Computed values

When ScRhCd4 (space group F-43m, No. 216) is calculated with PET-OMAD-S (machine-learned potential), the bulk modulus B0 is 108 GPa. We ran GGA-PBEsol on W2B3 (space group Imm2) and found that its bulk modulus B0 is 343 GPa.